First-principles data

formula, space group, system, theory, calculated Eg^dir [eV]
NaBiF6, "Fm-3m, cubic", on the lattice of NaSbF6, GLLB-SC, 6.227